First-principles data

## Y$_2$Pt$_4$Al$_3$Ge (space group P-4m2)
r2SCAN meta-GGA results
Fermi-level DOS including spin-orbit effects: 0.33 per eV per atom

## Sr$_2$Ga$_3$Si (space group Fmmm)
r2SCAN meta-GGA results
imaginary part of the interband dielectric function at 0.5 eV: 21
imaginary part of the interband dielectric function at 0.75 eV: 6.5
imaginary part of the interband dielectric function at 1 eV: 4.9
imaginary part of the interband dielectric function at 1.25 eV: 5.4
imaginary part of the interband dielectric function at 1.5 eV: 11
imaginary part of the interband dielectric function at 2 eV: 19

## Sr$_2$AgAu$_6$Si (space group C2/m)
r2SCAN meta-GGA results
average volume per atom: 23 Å3/atom

## SrEuSi (space group Pnma)
r2SCAN meta-GGA results
average volume per atom: 31 Å3/atom

## L21 TiMnRh$_2$
r2SCAN meta-GGA results
R at λ = 450 nm: 57 %
R at λ = 550 nm: 56 %
R at λ = 633 nm: 54 %
R at λ = 650 nm: 55 %

## NbPd$_2$Cu (space group I4/mmm)
r2SCAN meta-GGA results
elastic stiffness C11: 246 GPa
elastic stiffness C12: 200 GPa
elastic stiffness C13: 160 GPa
elastic stiffness C33: 304 GPa
elastic stiffness C44: 92.4 GPa
elastic stiffness C66: 127 GPa

## Nb$_3$RhC (space group Cmcm)
r2SCAN meta-GGA results
absorption cross section per unit volume of a small sphere in water from 400 to 700 nm: 13 μm²/μm³
absorption cross section per unit volume of a small sphere in water from 700 to 1350 nm: 3.8 μm²/μm³

## Hf2ON2 (space group P1)
r2SCAN meta-GGA results
elastic stiffness C11: 368 GPa
elastic stiffness C12: 152 GPa
elastic stiffness C13: 146 GPa
elastic stiffness C22: 374 GPa
elastic stiffness C23: 157 GPa
elastic stiffness C33: 374 GPa

## AuInSnSe3 (space group Cmcm)
r2SCAN+rVV10 results
hole mass along the b-axis: 0.21 m₀
hole effective mass along the c axis: 0.36 m₀
hole effective mass along [100]: 0.87 m₀

## Ag$_2$Au$_6$In (space group C2/m)
r2SCAN meta-GGA results
imaginary part of the interband dielectric function at 3 eV: 7.1
imaginary part of the interband dielectric function at 5 eV: 4.3

## Ba2Sb4SiS10 (space group P42/mbc)
r2SCAN+rVV10 results
number of electrons in occupied 5p states per Ba atom: 6.0
barium 5p band centre (filled states only, valence band top at zero): -12.27 eV
number of electrons in occupied 5s states per Sb atom: 1.8
antimony 5s band centre (filled states only, valence band top at zero): -8.19 eV
number of electrons in occupied 5p states per Sb atom: 2.4
number of electrons in occupied 3p states per Si atom: 2.2

## WMoSeS3 (space group P3m1)
r2SCAN+rVV10 results
formation energy: -0.9 eV atom⁻¹

## Rh$_4$Pd$_2$Sn$_2$B (space group I4/mmm)
r2SCAN meta-GGA results
principal component of the electric field gradient at the tin site: -3.25 ×10²¹ V/m²
tin electric field gradient (EFG) asymmetry parameter: 0.00
principal component of the electric field gradient at the boron site: 0.63 ×10²¹ V/m²
boron electric field gradient (EFG) asymmetry parameter: 0.00
B quadrupolar coupling constant C$_Q$ (absolute value): 0.619 MHz
highest nuclear quadrupole resonance frequency of boron: 0.310 MHz

## Cs4RbK3Cl8 (space group R-3m)
r2SCAN+rVV10 results
ab-plane effective electron mass: 0.43 m₀
m$_e$* along c: 0.46 m₀

## ScZr$_3$Ru$_4$ (space group Pmmm)
r2SCAN meta-GGA results
resistivity–mean free path product along the worst axis: 19.8 ×10⁻¹⁶ Ω m²

## CsPb$_2$GaF$_8$ (space group P-1)
HSE06 hybrid DFT results
calculated bandgap energy: 5.7 eV

## Li$_2$TlInS$_4$ (space group I-4)
HSE06 hybrid DFT results
calculated bandgap energy: 2.6 eV

## LaSc$_3$Ga$_4$ (space group Pmma)
r2SCAN meta-GGA results
absorption cross section per unit volume of a small sphere in water from 400 to 700 nm: 13 μm²/μm³
absorption cross section per unit volume of a small sphere in water from 700 to 1350 nm: 4.6 μm²/μm³

## Ba$_6$Cd$_2$In (space group Fmmm)
r2SCAN meta-GGA results
perceptual lightness L*: 78
CIELAB red-green coordinate a*: 2
CIELAB b* (+ yellow, − blue): 12
chroma in the CIE L*a*b* colour space: 12

## ZrCoAl$_3$ (space group Pnma)
r2SCAN meta-GGA results
principal component of the electric field gradient at the zirconium site: 5.12 ×10²¹ V/m²
zirconium electric field gradient (EFG) asymmetry parameter: 0.24
Zr quadrupolar coupling constant C$_Q$ (absolute value): 21.8 MHz
highest nuclear quadrupole resonance frequency of zirconium: 6.47 MHz
principal component of the electric field gradient at the cobalt site: 2.50 ×10²¹ V/m²
cobalt electric field gradient (EFG) asymmetry parameter: 0.03

## Tl$_2$Ag$_2$NpSe$_4$ (space group C2/m)
r2SCAN+rVV10 results
maximum spin moment within an atomic sphere: 3.12 μ_B

## C$_7$H$_{13}$ClN$_2$O (space group P-1)
r2SCAN+rVV10 results
elastic stiffness C24: 1.8 GPa
elastic stiffness C25: 0.7 GPa
elastic stiffness C26: 1.7 GPa
elastic stiffness C34: -1.9 GPa
elastic stiffness C35: 2.6 GPa
elastic stiffness C36: -0.2 GPa

## Sr2Ag3ZnAl4 (space group P-4m2)
r2SCAN meta-GGA results
Zn quadrupolar coupling constant C$_Q$ (absolute value): 3.59 MHz
highest nuclear quadrupole resonance frequency of zinc: 1.08 MHz

## SrCaCuSi$_3$ (space group Fmmm)
r2SCAN meta-GGA results
resistivity–mean free path product along the worst axis: 117 ×10⁻¹⁶ Ω m²